Computed values

| Crystal | System | Theory | Remark | Result |
|---|---|---|---|---|
| non-crystalline In-Zn oxide of metal composition In:Zn = 1:5 | O atom (of a hydroxyl; neighbours Zn at 1.94 Å (which has 4 O), Zn at 1.97 Å (4 O), Zn at 2.40 Å (4 O); H at 1.014 Å; 1.01 Å from the defect) at interstitial H (charge +1; as a hydroxyl; nearest metals Zn at 2.3 Å, Zn at 2.4 Å, Zn at 2.5 Å, Zn at 2.6 Å and Zn at 3.1 Å), spectrum broadened by 1 eV, photon energies calibrated using the experimental ZnO peak | LAK with a full core hole on r2SCAN geometries | not checked against measurements; a learned potential made the glass | O K-edge absorption cross section at the 1st of 2 peaks 0.88 Mb; σ_peak (O K-edge, 2nd of 2 peaks) 1.47 Mb |
| amorphous In-Ga oxide (In:Ga = 1:5) | O atom (neighbours Ga at 1.86 Å (which has 4 O), Ga at 1.88 Å (4 O), Ga at 1.96 Å (3 O); 2.9 Å from the defect) at an O vacancy (charge 0; the missing O was bonded to 3 Ga; nearest metals Ga at 1.4 Å, Ga at 1.5 Å, Ga at 2.3 Å, Ga at 2.7 Å and Ga at 3.4 Å), 1 eV broadening, energy scale calibrated to ZnO's measured peak | r2SCAN with half a core hole | not checked against measurements; a learned potential made the glass; includes a lasting rearrangement of the glass | O K-edge absorption cross section at the 1st of 3 peaks 1.37 Mb; σ_peak (O K-edge, 2nd of 3 peaks) 1.39 Mb; absolute height of the 3rd of 3 oxygen K-edge absorption peaks 0.46 Mb |